Task: estimate the WC result for CdAlZn4Ti6 in C2/m, monoclinic.
Answer: density of electronic states g(E) within roughly 0.4 eV on either side of the Fermi level 0.988 states/eV per atom, spin polarization P close to the Fermi level -5.23 % and largest atomic spin magnetic moment 0.230 Bohr magnetons